DFT results

Crystal  Space group  Theory  Remark  Heat of formation [eV/atom]
Cs2MoCl5  P4/mmm  hybrid DFT (HSE06)  not the ground state  -1.68
TiRhZn  P4mm  AM05  doubtful: it includes the strain energy of another functional's geometry  -0.52
Zr₃Pd₄Bi₃As  I222  PET-OMAD-S (machine-learned potential)  -  -0.55
RbTlCuAuI₄  C2  hybrid DFT (HSE06)  -  -0.77
ScSbO4  I41/a  DFT (r2SCAN)  -  -2.46
Hf₃TaC₄  Pmmm  LAK  doubtful: it includes the strain energy of another functional's geometry  -1.01
CaNi3ZnAl  P2/m  BLYP  -  -0.47
CdNSe₃  R3̄  DFT (r2SCAN)  doubtful: it includes the strain energy of another functional's geometry  0.22
HfZrSe2Te2  Pm  rVV10  -  -1.04
Cd2SnGeP4  I-4  DFT-PBEsol  -  -0.09
IrNi₂GaB  P4/mmm  optB86b-vdW  -  -0.18
LiAu₂BiCl₆  R3̄  r²SCAN+D4  -  -0.91
BiNbO4  I41/a  DFT (r2SCAN)  -  -2.28
CsNaHgSe2  I-4m2  DFT (r2SCAN)  -  -0.99
BaSe3  P-421m  r²SCAN+D3(BJ)-ATM+SOC  doubtful: it includes the strain energy of another functional's geometry  -1.26
Li₂SiSe₂S  Cc  DFT (r2SCAN)  -  -1.08